According to rev-vdW-DF2, the band of the Si-O stretch of OH bonded to Si (mixed with the bend of OH bonded to Si; motion of the slab's own bonds; 10 modes per cell) at the reacting site before the step O-H* + HfCp2Cl2 → O-Hf(C5H5)2Cl* + HCl on α-cristobalite SiO2(101) with 4.9 single silanols per nm² (1.6 nm² cell) (remark: not checked against measurements) has a surface-normal component of the infrared intensity per cell of 710 km/mol.

According to rev-vdW-DF2, the band of the umbrella of CH3 bonded to O (one mode per cell) at the reacting site after the step MeOH → OMe* + H* (MeOH dissociates at a bond to H) on Ru(0001), with a quarter layer of O in hcp hollows (2×2) (1.0 nm² cell) (remark: not checked against measurements; the product may have lower forms) has a surface-normal component of the infrared intensity per cell of 0.4 km/mol.

According to PBEsol, the band of the umbrella of CH3 bonded to Si (one mode per cell) at the reacting site after the step SiH3CH3(g) → SiH2CH3* + H* (at the two atoms of one dimer (bare Si and bare Si)) on bare Si(001) slab with the (2×1) reconstruction (lateral cell size 2.4 nm²) (remark: not checked against measurements; the product may have lower forms) has a surface-normal component of the infrared intensity per cell of 1.8 km/mol.

At the PBEsol level, the band of the bend of OH bonded to Si (mixed with the Si-O stretch of OH bonded to Si; the lower in wavenumber of 2 such; one mode per cell) at the reacting site after the step O-H* + SiMe3(NMe2) → O-SiMe3* + HNMe2 on (0001)-oriented SiC (4H polytype) with one OH bonded to each uppermost silicon atom (lateral cell size 1.0 nm²) (remark: not checked against measurements; an idealized termination; the product may have lower forms) shows a surface-normal component of the infrared intensity per cell of 18 km/mol.

According to PBEsol, the band of the Si-N stretch of NH2 bonded to Si (2 modes per cell) at the reacting site after the step N-H* + Si(nPr)(OMe)3 → N-Si(nPr)(OMe)2* + MeOH on β-Si3N4(0001) with 6.0 NH2 and 6.0 NH per nm² (1.5 nm² cell) (remark: not checked against measurements; the product may have lower forms; rough, from few k-points) has an IR intensity per cell summed over both in-plane directions of 220 km/mol.

According to r2SCAN+rVV10, the band of the bend of CH bonded to two C and Ru (mixed with the C-C stretch of CH bonded to two C and Ru; the 3rd highest in wavenumber of 6 such; 2 modes per cell) at the reacting site after the step RuCp2 → Ru(C5H5)* + C5H5* on Rh(111) (clean) (lateral cell size 1.0 nm²) (remark: not checked against measurements; the product may have lower forms) has a surface-normal component of the infrared intensity per cell of 0.9 km/mol.

At the PBEsol level, the band of the bend of OH bonded to Ga and In (the 4th highest in wavenumber of 4 such; one mode per cell) at the reacting site before the step O-H* + O-AlCl2* → (O)2AlCl* + HCl (earlier: AlCl3 monomer binds at O-H and loses Cl as HCl) on amorphous InGaZnO4 surface carrying 6.9 × 10¹⁴ OH/cm² (lateral cell size 1.2 nm²) (remark: not checked against measurements; one small patch, and a learned potential made the glass; other bonds also changed, which the equation doesn't show; rough, from few k-points) shows an IR intensity per cell summed over both in-plane directions of 230 km/mol.

According to r2SCAN+rVV10, the band of the Si-H stretch of SiH bonded to two Ge and Si (one mode per cell) at the reacting site after the step BH3(g) → BH2* + H* (at the two atoms of one dimer (bare Si and bare Si)) on clean Si0.25Ge0.75(001)-2×1 (2.5 nm² cell) (remark: not checked against measurements; the product may have lower forms) has a surface-normal component of the infrared intensity per cell of 8.3 km/mol.